Simulation summary

At the r2SCAN level, Zr at the Ru/TiN coincidence phase boundary, (0001) plane of Ru against the N-terminated (111) plane of TiN (1 solute per 1.01 nm², 16:13 surface unit cell match, twist angle 13.9°, TiN strain 0.3% and 0.3%) (remark: not checked against measurements; an idealized interface, with no sites tried inside the TiN) shows a ΔE_seg for the most stable segregation site, bulk Ru substitutional reference (negative = attractive) of -2.77 eV.
According to r2SCAN, Ni at the (20-21)[1-210] symmetric tilt grain boundary of hcp Ru (solute coverage of one atom per 0.72 nm²) (remark: this method missed its lab check) has a ΔE_seg for the most stable segregation site, bulk Ru substitutional reference (negative = attractive) of -0.41 eV.